First-principles data

formula, system, method, remark, result
Si substituting for Al at the Σ3 (111)[1-10] symmetric tilt grain boundary in CsCl-type RuAl, 6.49 solute atoms per nm², r²SCAN, the solute's site lies off the boundary plane, "min. Si-Ru interatomic distance, d_min 2.40 Å; min. Si-Al interatomic distance, d_min 3.01 Å; Bader charge on the silicon solute 0.58 e; grain boundary expansion relative to the clean boundary, measured along the boundary normal 0.01 Å"
Si at the (11-24)[1-100] symmetric tilt grain boundary in hcp Ru, "interstitial, 1.55 solute atoms per nm²", r²SCAN, -, "min. Si-Ru interatomic distance, d_min 2.28 Å; Bader charge on the silicon solute 0.95 e; grain boundary expansion relative to the clean boundary, measured along the boundary normal 0.14 Å"